cubic Sc5La3O12 [Ia-3d, cubic], zinc substitutional on scandium; the study of a defect (r2SCAN, against HSE06's band edges, with one trapped carrier's self-interaction removed); defect formation energy for a midgap Fermi level, minimized over the allowed atomic chemical potentials: -0.48 eV
Ca6AuIn2 [P-62m]; r²SCAN; formation energy: -0.50 eV per atom